{"compound": "amorphous Ga-Zn-O with Ga:Zn = 1:2", "system": "Zn atom (bonded to 4 O; 2.95 Å from the defect) at interstitial H (charge -1; as a hydroxyl; nearest metals Zn at 2.4 Å, Zn at 2.4 Å, Zn at 2.7 Å, Zn at 2.9 Å and Ga at 3.3 Å)", "method": "r2SCAN", "remark": "not checked against measurements; a learned potential made the glass; metals trap two of the electrons, and in HSE06 such forms are almost never as stable as charge +1; includes a lasting rearrangement of the glass; without the cell's charged background, about 0.2 eV higher per unit of positive charge; with the core hole its sign may differ", "initial-state Zn 1s binding-energy shift (relative to its element's mean in the defect-free film) [eV]": 0.08, "initial-state Zn 1s binding-energy shift (relative to the same atom without the defect) [eV]": 0.04}
{"compound": "amorphous indium gallium zinc oxide with an atomic ratio of In:Ga:Zn = 1:3:6", "system": "Zn atom (bonded to 4 O; 3.68 Å from the defect) at an O vacancy (charge +2; the missing O was bonded to 1 Ga and 2 Zn; nearest metals Zn at 1.8 Å, Ga at 2.4 Å, Zn at 2.5 Å, Zn at 2.7 Å and Ga at 2.8 Å)", "method": "r2SCAN", "remark": "not checked against measurements; a learned potential made the glass; includes a lasting rearrangement of the glass; without the cell's charged background, about 0.2 eV higher per unit of positive charge; with the core hole its sign may differ", "initial-state Zn 1s binding-energy shift (relative to its element's mean in the defect-free film) [eV]": 0.37, "initial-state Zn 1s binding-energy shift (relative to the same atom without the defect) [eV]": 0.48}